When Al2Hg2S5 (C2) is calculated with r2SCAN, the average volume per atom is 23 Å^3/atom.